GGA-PBEsol run on BAl3N2P2 (P3m1) (remark: without LO-TO splitting) finished: maximum zone-center phonon frequency (no LO-TO splitting) = 1192 cm⁻¹